Computed values

MgGeO$_{2}$ [Pm]; B3LYP; calculated band-gap energy: 3.5 eV
GaBN$_{2}$ [R3m]; DFT-PBEsol; heat of formation: -0.6 eV per atom